Simulation summary

## Cs4MoS4 in P-43m
DFT (PBEsol) results
remark: doubtful: the gap is so narrow that the bands may be inverted
harmonic average of the effective mass of holes over crystal directions: 1.670 mₑ

## C4H8N2O2Se in P-1, at 1.5 GPa
r2SCAN+D3(BJ) results
remark: doubtful
harmonic average of the effective mass of holes over crystal directions: 3.021 mₑ

## Hf2SnS5Se in P3m1, +1.5% biaxial strain in the (0001) plane
r2SCAN+D3(BJ) results
harmonic average of the effective mass of holes over crystal directions: 0.350 mₑ
energy difference ΔE with respect to the unstrained lattice: 5.135 meV/atom
mean in-plane normal stress in the tension-positive convention: 2.420 GPa

## K3Tl2AuO2Te in P-4m2
DFT (LDA) results
harmonic average of the effective mass of holes over crystal directions: 0.731 mₑ

## PbMg3SeTe3 in Pmm2
PBEsol+D3(BJ) results
harmonic average of the effective mass of holes over crystal directions: 0.707 mₑ

## Na4CdAs2 in R-3m, +2.4% biaxial strain in the (0001) plane, other dimensions held
optB88-vdW results
harmonic average of the effective mass of holes over crystal directions: 0.631 mₑ
energy difference ΔE with respect to the unstrained lattice: 5.530 meV/atom
mean in-plane normal stress in the tension-positive convention: 1.216 GPa

## orthorhombic SrSnO3 in Pnma
DFT (r2SCAN) results
remark: doubtful
harmonic average of the effective mass of holes over crystal directions: 1.877 mₑ

## CsYHgSe3 in Cmcm, +1.5% uniaxial strain along [010]
TASK results
remark: doubtful
harmonic average of the effective mass of holes over crystal directions: 0.593 mₑ